DFT results

Crystal & Space group & Method & Seebeck coefficient S of the undoped material at 600 K [μV K⁻¹] & Seebeck coefficient S of the undoped material at 900 K [μV K⁻¹] \\
\hline
TlPrTe$_2$ & R-3m & HSE06 & 291 & 177 \\